Calculated properties

Task: estimate the DD-RSH-CAM result for H_i in calcium magnesium pyrophosphate in P-1.
Answer: (1+/1-) defect level above the top of the valence band 6.25 eV and (1+/1-) defect level below the bottom of the conduction band 3.48 eV

Task: estimate the DFT (r2SCAN) result for a N_O-F_i pair in α-quartz silica (remark: N_O–F_i can rearrange into a lower defect; F_i can rearrange into a lower defect).
Answer: binding energy E_b for N_O¹⁺ + F_i⁰ -> (N_O–F_i)¹⁺ (> 0 is attractive) 2.78 eV, binding energy E_b for N_O⁰ + F_i⁰ -> (N_O–F_i)⁰ (> 0 is attractive) 2.41 eV, binding energy E_b for N_O⁰ + F_i¹⁻ -> (N_O–F_i)¹⁻ (> 0 is attractive) 0.24 eV and binding energy E_b for N_O¹⁻ + F_i¹⁻ -> (N_O–F_i)²⁻ (> 0 is attractive) -1.12 eV

Task: estimate the DFT (r2SCAN) result for a neutral Ni vacancy in Hf3Ni4Ge4 in Immm (Ni-rich).
Answer: formation energy before geometry optimization 1.47 eV and change in total magnetization 0.0 μ_B

Task: estimate the DFT (r2SCAN) result for Sr3Sn2O7 in Cmcm.
Answer: distance between the nearest tin and oxygen atoms 2.05 Å and distance between the nearest strontium and oxygen atoms 2.42 Å

Task: estimate the r²SCAN+rVV10 result for the (110) face of Sn2CdMgAs4 in I-4 (MgSnAs2 termination above CdSnAs2, from the bulk band edges).
Answer: electron affinity 4.61 eV

Task: estimate the r²SCAN with HSE06 band edges result for interstitial H in Nb2P4O15 in P21.
Answer: unpaired-electron count n_unp at a net charge of +1 0.00 and unpaired-electron count n_unp at a net charge of 0 1

Q: What does r²SCAN+U give for the (11-1) face of CrB2F8 in C2/c (F termination above B)?
A: The surface relaxation Δz of the outer F atoms (relative to the slab center, outward positive) is 0.01 Å.

Q: What does hybrid DFT (HSE06) give for the (31-2) face of bismuth disulfide in C2/m (S termination above S and S, from the bulk band edges)?
A: The electron affinity is 3.81 eV.

Task: estimate the DFT (r2SCAN) result for S at infinite dilution in Fe6TiGe6 in P6/mmm (remark: it replaces Ge).
Answer: enthalpy of solution at saturation 1.80 eV and solute relaxation volume 2.7 Å³ per solute atom

Q: What does hybrid DFT (HSE06) give for the (11-1) face of Ga2BaSi2O8 in C2/c (GaSi termination above 2 O, from the bulk band edges)?
A: The electron affinity is 2.04 eV.

Q: What does hybrid DFT (HSE06) give for H_i in stillwellite-type LaSiBO5 in P3_1?
A: The (1+/1-) defect level above the top of the valence band is 4.16 eV and the (1+/1-) defect level below the bottom of the conduction band is 3.02 eV.

Task: estimate the DD-RSH-CAM result for Se vacancy in MgHg2Se3 in Imm2 (site 4d at 0 0.16 0.25) (remark: further charges may be stable).
Answer: (2+/0) defect level above the top of the valence band 1.26 eV and (2+/0) defect level below the bottom of the conduction band 0.07 eV

Q: What does DFT (r2SCAN) give for the (11-20) face of AlLaH6 in R-3m (2 H termination above LaAlH2)?
A: The surface relaxation Δz of the outer H atoms (relative to the slab center, outward positive) is 0.01 Å.

Task: estimate the DFT (r2SCAN) result for a self-trapped hole (STH) in PdCa2O4 in Pbam.
Answer: trapping energy E_trap 0.01 eV, energy level above the valence band maximum 0.43 eV and distortion energy E_dist 0.42 eV

Q: What does hybrid DFT (HSE06) give for V_Ta in alumotantite (aluminum tantalate)?
A: The (0/1-) defect level above the top of the valence band is 1.83 eV, the (0/1-) defect level below the bottom of the conduction band is 3.13 eV, the (1-/2-) defect level above the top of the valence band is 1.88 eV, the (1-/2-) defect level below the bottom of the conduction band is 3.08 eV, the (2-/3-) defect level above the top of the valence band is 1.92 eV and the (2-/3-) defect level below the bottom of the conduction band is 3.04 eV.

Q: What does r²SCAN with HSE06 band edges give for interstitial H in RuSbS in P21/c (in the growth that favours it most)?
A: The defect formation energy at the valence band maximum (q = +1) is 0.74 eV, the defect formation energy at the valence band maximum (q = 0) is 1.97 eV and the defect formation energy at the valence band maximum (q = -1) is 3.27 eV.

Q: What does DFT (r2SCAN) give for neutral V_Mn in half-Heusler SnAuMn (in the manganese-rich limit)?
A: The defect formation energy is 1.28 eV.

Q: What does DFT (r2SCAN) give for the (001) face of barium trimolybdate in P2_1/c (O termination above O and Ba)?
A: The directionally averaged tensile surface stress is 0.4 N/m.

Task: estimate the DFT (r2SCAN) result for the (001) face of Ga3Y5 in P4/ncc (Ga termination above 4 Y).
Answer: directionally averaged tensile surface stress -0.1 N/m

Task: estimate the r²SCAN with HSE06 band edges result for interstitial Ga in β-Ga2Se3 in Cc.
Answer: emission FWHM at 300 K for hole capture in charge state +2 0.38 eV

Task: estimate the hybrid DFT (HSE06) result for the (001) surface of BaBAsS4 in Pnma (ending in Ba over 2 S, from the bulk band edges).
Answer: electron affinity 2.00 eV

Q: What does r²SCAN with HSE06 band edges give for Cr_Zn in chalcopyrite zinc silicon phosphide?
A: The unpaired-electron count n_unp at a net charge of +1 is 3, the unpaired-electron count n_unp at a net charge of 0 is 4 and the unpaired-electron count n_unp at a net charge of -1 is 5.

Q: What does DFT (r2SCAN) give for the (0001) face of alpha-germanium nitride (3 N termination above 3 Ge, from the bulk band edges)?
A: The electron affinity is 4.01 eV.

Q: What does PBE0 give for a Ge_Al-Zr_Al pair in α-alumina in R-3c (remark: some electrons of Ge_Al–Zr_Al(-4) may be the host's own; Ge_Al–Zr_Al(-4) may not be converged; the host may rearrange around Ge_Al–Zr_Al(-4); some electrons of Ge_Al(-3) may be the host's own)?
A: The binding energy E_b for Ge_Al³⁻ + Zr_Al¹⁻ -> (Ge_Al–Zr_Al)⁴⁻ (> 0 is attractive) is 0.99 eV.

Q: What does r²SCAN with HSE06 band edges give for V_Sn in SnBa2 in Pnma (at the allowed chemical potentials that minimize its formation energy) (remark: further charges may be stable)?
A: The energy of defect formation with the Fermi level at the gap centre is 0.13 eV.

Task: estimate the r²SCAN with HSE06 band edges result for V_O in Nb2Ba2O7 in Cmc2_1 (lattice site 4a (0 0.3 0.21), growth environment most favourable for its incorporation) (remark: further charges may be stable).
Answer: defect formation energy at the valence band maximum (q = +2) -5.88 eV and defect formation energy at the valence band maximum (q = +1) -2.35 eV

Q: What does DFT (r2SCAN) give for dilute N_B in trinickel boride in Pnma (remark: with a chemical potential of -0.97 eV for the replaced atom)?
A: The enthalpy of dissolution of the solute from its elemental form is 0.84 eV.

Task: estimate the DFT (r2SCAN) result for the (02-21) face of LiO8 in R-3m (Li termination above 4 O).
Answer: workfunction 5.09 eV

Task: estimate the r²SCAN with HSE06 band edges result for N on O's site in tetragonal BaO2 in I4/mmm.
Answer: 0–0 transition energy for hole capture starting from charge state -1 2.68 eV, relaxation energy for hole capture in charge state -1 1.11 eV, average phonon energy ⟨ħω⟩ for hole trapping at a defect of charge -1 87 meV, lower bound on the Huang–Rhys factor S for hole capture in charge state -1 12.8, classical barrier for nonradiative hole capture in charge state -1 0.55 eV and E_em (radiative h⁺ capture, initial charge -1) 1.56 eV

Q: What does DFT (r2SCAN) give for the (001) face of CrScSr2AsO3 in P4/nmm (O termination above Sr)?
A: The surface relaxation Δz of the outer O atoms (relative to the slab center, outward positive) is -0.01 Å.

Q: What does hybrid DFT (HSE06) give for a F_O-Sr_Hf pair in hafnium oxide in Pca2_1 (remark: the host may rearrange around F_O–Sr_Hf(+2); the host may rearrange around F_O–Sr_Hf(+1))?
A: The (2+/1+) defect level above the top of the valence band is 0.53 eV and the (2+/1+) defect level below the bottom of the conduction band is 5.56 eV.

Q: What does DFT (r2SCAN) give for a dilute Si solute in β-Sn in I41/amd (remark: it replaces Sn)?
A: The enthalpy of dissolution of the solute from its elemental form is 0.92 eV, the solute relaxation volume is -11.1 Å³ per solute atom and the strongest solute–vacancy binding energy among neighboring sites is 0.06 eV.